Relaxed structures from a DFT study of an As dangling bond (backed by one As, one Ga and one In) near the interface of Al2O3 on As-terminated In0.5Ga0.5As(001)

They can include metastable forms and reference structures, such as a clean host or a free molecule. Learned potentials proposed many of the starting structures, and made any amorphous part.

A reaction's end (Al58As56Ga24H6In24O82), relaxed in r2SCAN:
250
Lattice="11.849 0 0 0 11.7451 0 -0.5169 -0.4714 31.2563" pbc="T T T"
H 0.169 0.081 0.121
As 4.08 4.72 0.198
As 1.26 1.109 0.286
As 7.891 2.051 0.263
As 8.018 7.715 0.26
As 10.553 4.865 0.387
H 5.192 5.731 0.435
As 0.559 6.569 0.509
As 9.411 9.726 0.472
As 3.401 9.335 0.609
In 5.72 8.659 1.562
In 5.688 2.924 1.66
In 11.594 2.867 1.714
Ga 2.704 11.404 1.718
Ga 8.46 11.601 1.785
Ga 2.527 5.745 1.868
Ga 8.888 5.936 1.863
In 11.388 8.69 1.893
As 4.079 1.313 3.051
As 9.98 1.32 3.135
As 7.309 4.401 3.132
As 4.097 7.176 3.191
As 1.372 4.144 3.321
As 1.269 10.106 3.272
As 7.126 10.13 3.263
As 10.026 7.239 3.55
Ga 8.613 2.824 4.594
Ga 2.778 2.716 4.698
In 5.642 5.714 4.706
Ga 2.717 8.637 4.664
In 5.584 11.647 4.696
In 11.538 11.611 4.704
In 11.655 5.647 4.808
Ga 8.556 8.729 4.788
As 7.265 1.351 6.104
As 1.359 1.293 6.153
As 4.105 4.194 6.179
As 9.958 4.215 6.174
As 1.388 7.191 6.185
As 7.205 7.213 6.195
As 4.029 10.138 6.16
As 9.968 10.163 6.21
Ga 8.615 -0.1 7.62
In 11.61 2.773 7.623
Ga 2.733 5.698 7.614
Ga 8.606 5.739 7.619
In 11.598 8.657 7.639
In 5.706 2.766 7.667
In 5.638 8.699 7.665
Ga 2.691 11.576 7.653
As 4.088 1.29 9.114
As 10.005 1.317 9.086
As 1.353 4.263 9.082
As 7.272 4.281 9.118
As 4.068 7.164 9.088
As 9.981 7.189 9.098
As 1.344 10.117 9.125
As 7.271 10.173 9.097
Ga 2.729 2.797 10.541
Ga 8.671 2.809 10.534
In 5.703 -0.14 10.625
In 11.598 -0.14 10.575
In 5.649 5.731 10.596
In 11.572 5.699 10.561
Ga 2.711 8.607 10.561
Ga 8.634 8.699 10.566
As 1.342 1.374 12.002
As 7.322 1.398 12.032
As 1.314 7.157 12.022
As 7.256 7.218 12.021
As 4.13 10.035 12.003
As 4.077 4.227 12.069
As 10.03 4.194 12.058
As 10.023 10.149 12.054
Ga 2.75 -0.166 13.313
Ga 8.617 5.702 13.411
Ga 8.719 -0.027 13.491
Ga 2.632 5.66 13.494
In 11.616 8.651 13.522
In -0.203 2.784 13.615
In 5.756 2.836 13.571
In 5.707 8.635 13.614
As 4.105 1.234 14.794
As 1.388 10.243 14.828
As 3.967 7.101 14.945
As 9.93 7.129 14.877
As 7.375 10.267 14.898
As 7.288 4.411 15.064
As 10.096 1.326 15.15
As 1.358 4.237 15.151
Ga 8.746 8.771 16.316
Ga 2.818 8.853 16.281
In 5.593 -0.207 16.384
Ga 2.758 2.51 16.42
Ga 8.675 2.919 16.469
In 11.498 5.781 16.482
In -0.119 -0.239 16.635
In 5.491 5.712 16.585
As 0.723 7.967 17.506
As 6.554 7.966 17.509
H 8.407 0.311 17.729
As 2.105 0.568 17.792
As 7.304 1.352 17.773
As 4.552 3.496 17.751
As 10.607 9.453 17.928
As 4.639 9.591 17.871
As 9.981 4.496 18.239
H 1.04 7.667 18.958
Al 3.018 3.96 19.442
O 9.628 -0.227 19.731
O 1.419 4.678 19.743
Al -0.155 3.761 19.85
O 6.891 5.903 19.812
Al 6.934 7.856 19.897
O 0.015 1.976 19.964
Al 8.644 5.714 19.964
Al 1.588 1.07 20.09
Al 7.489 1.753 20.198
O 6.963 9.634 20.159
O 4.553 0.376 20.299
O 8.788 7.492 20.387
Al 10.425 1.059 20.5
O 9.157 2.343 20.518
Al 8.359 10.679 20.507
O 3.839 5.174 20.551
Al 5.657 10.843 20.614
O 2.76 2.506 20.651
O 6.125 2.812 20.704
Al 4.522 1.987 20.756
Al 5.493 5.761 20.871
O 7.157 0.176 20.957
Al 2.15 5.854 21.036
O 5.476 7.531 21.075
O 1.161 -0.098 21.297
O 2.659 7.532 21.393
O 11.156 3.897 21.568
O 8.758 4.966 21.592
O 0.411 6.409 21.593
Al 9.871 8.254 21.643
O -0.282 8.912 21.84
O 9.149 9.876 21.869
Al 9.368 3.336 22.01
Al 4.165 8.341 21.994
O 4.77 10.056 22
O 10.52 0.737 22.275
O 6.263 5.147 22.397
Al 1.109 7.874 22.376
Al 0.673 10.423 22.386
O 4.437 2.679 22.491
Al 6.21 3.346 22.457
O 2.001 4.766 22.491
O 7.827 2.567 22.643
Al 0.201 5.001 22.615
Al 2.726 3.201 22.75
Al 7.954 5.908 22.911
O 9.316 7.172 22.971
O 1.972 9.415 23.011
Al 9.759 10.844 23.22
O 1.252 2.419 23.319
Al 11.43 1.814 23.363
Al 4.844 10.998 23.562
O 5.934 0.77 23.736
O 10.139 3.002 23.666
O 4.135 7.735 23.697
O 11.427 10.738 23.831
O 8.512 0.036 24.016
Al 7.52 1.494 24.017
O 3.576 0.542 24.091
O 1.268 7.323 24.078
O 7.122 7.066 24.217
O 6.146 3.176 24.306
O -0.379 5.18 24.304
Al 4.674 1.965 24.415
O 8.349 4.861 24.374
O 6.182 10.027 24.355
Al 2.625 8.594 24.541
O 9.081 9.445 24.518
O 3.248 3.307 24.608
Al 8.84 7.724 24.608
Al 5.426 7.205 24.766
O 3.819 9.99 24.82
Al 9.991 4.289 24.899
O -0.018 1.376 25.041
Al 7.756 10.466 24.972
Al 6.714 4.651 25.1
Al 1.532 2.382 25.216
O 5.148 5.501 25.25
Al 0.855 6.089 25.29
Al -0.136 -0.322 25.451
Al 3.062 -0.274 25.633
O 7.937 1.671 25.814
Al 3.641 4.631 25.781
O 1.424 10.73 25.833
O 2.508 5.904 25.917
O 9.606 6.964 25.935
Al 5.355 9.869 25.974
O 4.979 1.987 26.243
O 0.998 3.695 26.229
O 2.492 1.31 26.282
O 5.357 8.11 26.296
O 2.323 8.436 26.309
O 9.893 3.445 26.447
O 10.339 0.01 26.548
Al 9.566 1.633 26.642
O 7.123 10.279 26.597
O 6.845 4.11 26.748
Al 6.594 2.344 26.754
O 0.345 6.713 26.874
O 4.433 11.123 26.865
O 11.24 9.269 27.081
Al 10.647 7.575 27.183
Al 1.206 9.573 27.238
O 3.559 3.89 27.43
Al 3.553 2.076 27.498
Al 2.172 6.982 27.453
Al 1.116 3.693 27.963
Al 5.228 7.637 28.026
Al 10.688 10.71 28.113
O 3.851 6.551 28.245
O 0.577 11.201 28.233
Al 9.711 3.73 28.285
Al 6.781 4.866 28.342
O 8.431 8.492 28.334
Al 7.715 10.052 28.266
O 6.916 2.047 28.425
O 9.393 1.969 28.403
O 6.613 6.601 28.388
O 1.893 2.184 28.598
O 1.759 8.494 28.64
Al 4.781 11.248 28.626
O 11.37 4.128 28.687
O 8.495 4.952 28.737
O 1.701 5.323 28.688
O 9.042 11.17 28.696
O 10.385 6.802 28.796
O 4.715 9.165 28.77
O 4.471 1.372 28.878
Al 3.65 4.909 28.967
O 6.547 11.193 29.01
Al 8.458 6.892 29.057
Al 1.629 0.491 29.213
Al 8.009 0.827 29.21
O 5.446 4.128 29.227
O 3.029 11.068 29.205
Al -0.07 5.756 29.344
Al 3.082 9.296 29.563
Al 5.691 2.376 29.698
H -0.122 9.091 29.741
O 10.977 9.7 29.675
H 10.197 9.389 30.255

A reaction's end (Al58As56Ga24H6In24O82), relaxed in r2SCAN:
250
Lattice="11.849 0 0 0 11.7451 0 -0.5169 -0.4714 31.2563" pbc="T T T"
As 7.866 2.166 0.197
As 4.165 4.783 0.222
As 8.236 7.824 0.179
As 2.031 1.695 0.307
H 5.252 5.861 0.305
As 10.796 4.98 0.396
As 9.773 9.834 0.412
As 0.797 6.679 0.488
As 3.543 9.461 0.644
In 5.901 8.8 1.467
In 0.1 2.907 1.591
Ga 2.839 11.612 1.622
Ga 8.557 0.211 1.666
In 5.725 3.067 1.696
Ga 9.095 6.045 1.821
Ga 2.717 5.832 1.924
In 11.73 8.726 1.929
As 10.2 1.486 3.041
As 4.274 1.381 3.119
As 7.473 4.52 3.076
As 7.44 10.235 3.094
As 4.307 7.305 3.16
As 1.532 4.247 3.349
As 1.491 10.274 3.258
As 10.212 7.356 3.516
Ga 8.802 2.954 4.534
In 5.875 -0.005 4.645
Ga 2.921 8.761 4.634
In 11.686 -0.015 4.655
Ga 2.965 2.815 4.704
In 5.824 5.824 4.682
In -0.018 5.76 4.812
Ga 8.765 8.843 4.768
As 1.512 1.391 6.131
As 7.485 1.465 6.08
As 4.262 10.246 6.11
As 4.282 4.308 6.167
As 10.121 4.323 6.153
As 1.573 7.317 6.16
As 7.383 7.327 6.162
As 10.146 10.281 6.194
Ga 2.869 -0.078 7.602
Ga 8.784 -0.001 7.618
In 5.866 2.846 7.635
In -0.093 2.858 7.607
Ga 2.89 5.797 7.596
Ga 8.759 5.834 7.601
In -0.088 8.748 7.62
In 5.798 8.779 7.653
As 4.235 1.379 9.088
As 10.156 1.409 9.091
As 1.494 4.355 9.058
As 7.416 4.365 9.096
As 4.218 7.25 9.079
As 10.13 7.282 9.077
As 1.51 10.211 9.093
As 7.421 10.263 9.082
Ga 2.851 2.871 10.518
Ga 8.792 2.885 10.531
In -0.157 5.766 10.545
Ga 2.841 8.684 10.544
In -0.109 -0.076 10.56
In 5.825 -0.071 10.606
In 5.775 5.79 10.585
Ga 8.765 8.774 10.553
As 1.458 1.449 11.991
As 7.429 1.466 12.025
As 1.427 7.231 12.001
As 7.377 7.286 12.005
As 4.248 10.109 11.992
As 10.147 10.219 12.044
As 4.185 4.295 12.057
As 10.139 4.272 12.053
Ga 2.846 -0.109 13.302
Ga 8.707 5.761 13.415
Ga 8.814 0.024 13.484
Ga 2.72 5.719 13.481
In -0.139 8.692 13.519
In -0.119 2.834 13.605
In 5.836 2.881 13.565
In 5.807 8.682 13.598
As 4.178 1.282 14.797
As 1.478 10.294 14.815
As 4.055 7.157 14.928
As 10.019 7.179 14.89
As 7.467 10.307 14.893
As 10.166 1.381 15.145
As 1.43 4.291 15.142
As 7.354 4.461 15.058
Ga 8.829 8.818 16.334
Ga 2.885 8.888 16.274
In 5.669 -0.174 16.367
Ga 2.808 2.553 16.414
Ga 8.723 2.962 16.471
In 11.555 5.801 16.507
In -0.057 -0.205 16.611
In 5.538 5.743 16.584
As 0.8 7.996 17.501
As 6.62 7.988 17.515
H 8.446 0.357 17.74
As 2.137 0.614 17.8
As 7.336 1.392 17.759
As 4.565 3.541 17.771
As 10.692 9.492 17.944
As 4.712 9.628 17.864
As 9.982 4.499 18.232
H 1.148 7.732 18.952
Al 2.968 3.913 19.443
O 1.36 4.614 19.74
O 6.835 5.856 19.815
O 9.541 11.427 19.752
Al -0.205 3.68 19.852
Al 6.878 7.798 19.918
O -0.049 1.887 19.976
Al 8.594 5.669 19.967
Al 1.537 0.997 20.112
Al 7.416 1.706 20.198
O 6.887 9.558 20.225
O 4.438 0.31 20.323
O 8.735 7.439 20.405
Al 10.355 0.969 20.507
O 9.098 2.267 20.515
O 3.766 5.121 20.575
Al 8.265 10.621 20.554
Al 5.547 10.764 20.591
O 2.694 2.462 20.679
O 6.039 2.754 20.704
Al 4.448 1.915 20.785
O 7.048 0.125 20.924
Al 5.428 5.695 20.871
Al 2.066 5.8 21.041
O 5.398 7.461 21.077
O 1.113 -0.186 21.313
O 2.569 7.477 21.419
O 11.079 3.834 21.555
O 8.689 4.906 21.589
O 0.319 6.359 21.582
Al 9.794 8.198 21.677
O 11.477 8.857 21.897
O 9.064 9.815 21.91
Al 9.292 3.269 21.996
Al 4.089 8.259 22.009
O 4.659 9.98 21.994
O 10.461 0.632 22.279
O 6.198 5.081 22.398
Al 1.015 7.795 22.426
Al 0.592 10.364 22.432
O 4.366 2.607 22.508
Al 6.134 3.282 22.46
O 1.898 4.698 22.482
O 7.743 2.487 22.623
Al 0.102 4.954 22.603
Al 2.639 3.137 22.719
Al 7.887 5.846 22.915
O 9.241 7.11 22.998
O 1.847 9.327 23.092
O 1.169 2.336 23.305
Al 9.686 10.764 23.269
Al 11.345 1.725 23.367
O 10.047 2.907 23.638
Al 4.73 10.915 23.561
O 5.839 0.686 23.747
O 4.054 7.658 23.711
O 11.359 10.702 23.903
O 8.415 -0.036 24.016
Al 7.422 1.427 24.015
O 3.476 0.453 24.077
O 1.197 7.164 24.102
O 7.051 6.992 24.229
O 6.084 3.094 24.308
O 11.356 5.097 24.283
O 6.063 9.931 24.349
Al 4.572 1.887 24.407
O 8.279 4.785 24.364
O 3.161 3.272 24.58
Al 8.759 7.659 24.637
Al 2.52 8.469 24.586
O 8.983 9.384 24.552
Al 5.353 7.136 24.771
O 3.687 9.909 24.842
Al 9.907 4.184 24.872
Al 7.631 10.399 24.965
O -0.126 1.362 25.073
Al 6.649 4.58 25.091
Al 1.44 2.375 25.176
O 5.09 5.426 25.244
Al 0.81 5.873 25.329
Al -0.234 -0.333 25.529
Al 2.939 -0.339 25.641
O 7.84 1.59 25.817
Al 3.581 4.573 25.776
O 2.497 5.889 25.935
O 9.506 6.913 25.982
Al 5.228 9.803 25.975
O 1.289 10.744 26.04
O 0.929 3.774 26.136
O 2.401 1.294 26.199
O 4.869 1.948 26.231
O 5.266 8.038 26.297
O 2.161 8.415 26.346
O 9.811 3.349 26.42
O 10.26 -0.069 26.633
O 6.981 10.252 26.588
Al 9.465 1.538 26.657
Al 6.49 2.286 26.73
O 6.786 4.046 26.739
O 4.335 11.097 26.839
O 0.282 6.592 26.877
Al 10.611 7.458 27.198
O 11.122 9.157 27.306
O 3.442 3.826 27.419
Al 1.082 9.533 27.399
Al 3.414 2.014 27.474
Al 2.093 6.946 27.461
Al 1.027 3.655 27.906
Al 5.156 7.566 28.028
Al 9.614 3.671 28.236
Al 6.7 4.789 28.339
O 3.771 6.493 28.257
Al 7.528 10.021 28.261
Al 10.499 10.563 28.322
O 9.25 1.929 28.397
O 6.765 1.994 28.409
O 6.532 6.522 28.41
O 8.242 8.469 28.355
O 1.725 2.095 28.462
O 0.355 11.051 28.538
O 11.275 4.067 28.619
Al 4.641 11.212 28.602
O 8.412 4.877 28.747
O 1.622 5.219 28.715
O 1.71 8.38 28.697
O 4.645 9.107 28.739
O 8.85 11.131 28.71
O 10.292 6.727 28.809
O 4.314 1.322 28.873
Al 3.54 4.854 28.956
Al 8.382 6.848 29.013
O 6.39 11.174 29.032
O 2.885 10.971 29.095
Al 7.873 0.81 29.19
O 5.337 4.067 29.186
Al 1.507 0.445 29.293
Al -0.181 5.653 29.389
Al 3.023 9.229 29.559
Al 5.534 2.328 29.67
O 10.37 9.546 30.057
H 11.083 8.897 30.152
H 9.947 0.503 30.796
H 10.696 0.509 30.846

A reaction's end (Al58As56Ga24H6In24O82), relaxed in HSE06:
250
Lattice="11.849 0 0 0 11.7451 0 -0.5169 -0.4714 31.2563" pbc="T T T"
As 1.087 0.879 0.196
As 4.12 4.707 0.188
As 7.908 2.055 0.273
As 7.978 7.642 0.293
As 10.569 4.79 0.368
H 5.211 5.737 0.434
As 0.586 6.449 0.451
As 3.402 9.309 0.608
As 9.353 9.615 0.77
In 11.7 2.738 1.575
In 5.691 8.662 1.592
Ga 2.659 11.435 1.604
In 5.66 2.922 1.674
Ga 8.368 -0.023 1.839
In 11.618 8.549 1.85
Ga 2.553 5.679 1.867
Ga 8.924 5.872 1.863
As 4.065 1.29 3.028
As 10.014 1.342 3.12
As 7.314 4.375 3.129
As 4.095 7.147 3.191
As 1.339 4.095 3.285
As 1.31 10.113 3.255
As 7.103 10.139 3.277
As 10.059 7.258 3.495
Ga 8.631 2.807 4.593
Ga 2.778 2.706 4.674
In 5.65 5.695 4.7
Ga 2.719 8.621 4.662
In 11.533 11.585 4.673
In 5.558 11.66 4.707
In 11.656 5.634 4.772
Ga 8.577 8.729 4.775
As 1.356 1.27 6.129
As 7.267 1.341 6.101
As 4.11 4.178 6.167
As 9.972 4.214 6.162
As 1.383 7.166 6.171
As 7.219 7.202 6.171
As 4.034 10.121 6.162
As 9.985 10.152 6.206
Ga 8.619 -0.111 7.615
In 11.622 2.761 7.602
Ga 2.738 5.683 7.606
Ga 8.617 5.731 7.613
In 11.608 8.637 7.63
Ga 2.69 11.567 7.646
In 5.709 2.757 7.66
In 5.654 8.685 7.652
As 4.095 1.281 9.107
As 10.018 1.312 9.075
As 1.354 4.248 9.073
As 7.273 4.274 9.109
As 4.081 7.155 9.076
As 9.993 7.181 9.095
As 1.342 10.104 9.119
As 7.275 10.16 9.092
Ga 2.735 2.788 10.538
Ga 8.677 2.802 10.528
In 5.708 -0.149 10.615
In 11.603 -0.147 10.567
In 5.654 5.723 10.589
In 11.581 5.688 10.554
Ga 2.72 8.6 10.554
Ga 8.642 8.69 10.566
As 1.342 1.366 11.999
As 7.323 1.388 12.027
As 1.319 7.149 12.017
As 7.256 7.211 12.018
As 4.141 10.03 11.999
As 4.088 4.221 12.066
As 10.04 4.189 12.053
As 10.034 10.144 12.053
Ga 2.76 -0.169 13.311
Ga 8.621 5.695 13.407
Ga 8.724 -0.034 13.491
Ga 2.641 5.656 13.495
In -0.223 8.645 13.518
In -0.199 2.779 13.61
In 5.762 2.828 13.567
In 5.712 8.629 13.61
As 4.112 1.235 14.799
As 1.396 10.236 14.825
As 3.98 7.102 14.948
As 9.94 7.125 14.872
As 7.37 10.261 14.898
As 10.105 1.325 15.149
As 1.355 4.235 15.149
As 7.289 4.404 15.063
Ga 8.752 8.768 16.307
Ga 2.825 8.853 16.286
In 5.598 -0.206 16.385
Ga 2.758 2.514 16.424
Ga 8.685 2.921 16.474
In 11.502 5.783 16.481
In -0.103 -0.237 16.622
In 5.496 5.709 16.584
As 0.713 7.975 17.492
As 6.554 7.964 17.509
H 8.421 0.308 17.724
As 2.119 0.555 17.79
As 7.314 1.347 17.77
As 4.566 3.491 17.752
As 10.613 9.462 17.907
As 4.657 9.589 17.867
As 9.998 4.495 18.245
H 1.027 7.674 18.943
Al 3.035 3.953 19.454
O 9.629 -0.221 19.734
O 1.438 4.669 19.754
O 6.907 5.908 19.824
Al -0.137 3.754 19.862
Al 6.941 7.854 19.902
O 0.026 1.969 19.969
Al 8.659 5.72 19.975
Al 1.594 1.054 20.094
Al 7.501 1.745 20.197
O 6.973 9.631 20.167
O 4.563 0.366 20.304
O 8.8 7.495 20.398
Al 10.433 1.058 20.505
O 9.166 2.343 20.52
Al 8.367 10.68 20.509
O 3.856 5.169 20.561
Al 5.666 10.836 20.618
O 2.778 2.496 20.662
O 6.138 2.8 20.708
Al 4.538 1.974 20.762
Al 5.508 5.759 20.88
O 7.161 0.171 20.954
Al 2.165 5.845 21.048
O 5.485 7.526 21.082
O 1.156 -0.114 21.297
O 2.669 7.525 21.402
O 11.173 3.891 21.578
O 8.778 4.966 21.6
O 0.43 6.394 21.6
Al 9.868 8.26 21.659
O -0.283 8.896 21.858
O 9.163 9.887 21.873
Al 9.381 3.331 22.011
Al 4.174 8.336 21.999
O 4.777 10.051 22.005
O 10.53 0.739 22.277
O 6.284 5.138 22.401
Al 1.115 7.86 22.385
Al 0.666 10.413 22.392
O 4.457 2.67 22.494
Al 6.226 3.336 22.458
O 2.018 4.756 22.497
O 7.841 2.563 22.648
Al 0.221 4.992 22.627
Al 2.746 3.191 22.74
Al 7.971 5.899 22.919
O 9.309 7.178 22.982
O 1.964 9.403 23.015
Al 9.762 10.851 23.231
O 1.271 2.418 23.313
Al 11.45 1.811 23.355
Al 4.849 10.995 23.567
O 5.946 0.765 23.749
O 10.155 2.993 23.661
O 4.143 7.736 23.701
O 11.431 10.749 23.842
O 8.517 0.044 24.028
Al 7.524 1.504 24.03
O 3.593 0.535 24.091
O 1.276 7.299 24.082
O 7.127 7.045 24.235
O 6.169 3.168 24.31
O -0.369 5.173 24.317
Al 4.687 1.958 24.422
O 8.373 4.86 24.384
O 6.18 10.023 24.359
Al 2.622 8.589 24.537
O 9.07 9.453 24.506
O 3.267 3.306 24.6
Al 8.835 7.733 24.615
Al 5.427 7.197 24.77
O 3.82 9.987 24.819
Al 10.009 4.264 24.894
O 0.007 1.389 25.033
Al 7.749 10.472 24.964
Al 6.725 4.657 25.09
Al 1.555 2.39 25.204
O 5.153 5.492 25.239
Al 0.875 6.072 25.312
Al -0.112 -0.3 25.462
Al 3.067 -0.276 25.632
O 7.944 1.671 25.831
Al 3.648 4.627 25.778
O 1.432 10.731 25.839
O 2.534 5.917 25.926
O 9.598 7.032 25.969
Al 5.35 9.861 25.973
O 4.991 1.989 26.246
O 1.038 3.716 26.213
O 2.509 1.316 26.264
O 5.363 8.104 26.298
O 2.299 8.443 26.285
O 9.908 3.439 26.449
O 10.372 0.035 26.563
O 7.127 10.261 26.59
Al 9.572 1.64 26.656
O 6.854 4.122 26.739
Al 6.6 2.359 26.758
O 0.359 6.695 26.907
O 4.439 11.119 26.861
Al 10.679 7.592 27.193
O 11.245 9.282 27.153
Al 1.22 9.591 27.279
O 3.579 3.888 27.424
Al 2.222 7.013 27.445
Al 3.552 2.075 27.495
Al 1.151 3.697 27.952
Al 5.259 7.643 28.033
Al 10.724 10.751 28.143
O 3.891 6.549 28.24
O 0.618 11.226 28.221
Al 9.733 3.741 28.294
Al 6.797 4.863 28.336
Al 7.706 10.089 28.255
O 9.403 1.986 28.412
O 6.929 2.086 28.437
O 6.645 6.603 28.384
O 8.399 8.541 28.477
O 1.915 2.189 28.583
O -0.453 4.158 28.648
O 1.85 8.481 28.61
Al 4.787 11.258 28.621
O 8.508 4.957 28.733
O 1.741 5.318 28.684
O 9.044 11.195 28.678
O 10.375 6.827 28.794
O 4.76 9.172 28.777
O 4.482 1.379 28.868
Al 3.663 4.913 28.952
O 6.557 11.234 29
Al 8.46 6.889 29.052
Al 8.022 0.856 29.204
O 5.46 4.143 29.227
O 3.059 11.066 29.22
Al 1.648 0.505 29.27
Al -0.034 5.796 29.262
Al 3.117 9.295 29.567
Al 5.682 2.388 29.693
O 11.099 9.822 29.773
H 10.418 9.273 30.184
H -0.405 10.456 30.477
H 8.868 9.515 30.568
